Simulation summary

When C at the O position paired with Ta at the Hf position in monoclinic hafnia in #14 (charge -2, spin 1/2, on the O site with 4 Hf at a mean 2.20 Å, about C1 symmetry, nucleus: Hf with 7 O at 2.05 to 2.27 Å, 3.4 Å from the atom with the most spin) is calculated with DD-PBE0 on HSE06 geometries (remark: hardly checked against measurements for such a metal; the isotropic part lacks core polarization), the isotropic hyperfine coupling constant of ¹⁷⁷Hf is 8.75 MHz and the dipolar ¹⁷⁷Hf hyperfine coupling constant T (A∥ = a_iso + 2T) is -0.30 MHz.
When initially bare rutile GeO2(110), after replacing 0.9 O per nm² by 2 Cl each (1.07 nm² cell) is calculated with r2SCAN+rVV10 (remark: sensitive to the slab's thickness), the mean Bader charge before modification of surface Ge bonded to 1 Cl of the added atoms is 2.54 e, the ⟨q_Bader⟩ after modification, surface Ge coordinated by 1 added Cl is 2.48 e, the initial mean bond distance to back-bonded O neighbours, intact bonds, for surface Ge that takes up 1 added Cl is 1.907 angstrom and the mean interatomic distance along intact Ge–O back bonds in the modified surface, for surface Ge binding 1 added Cl is 1.907 angstrom.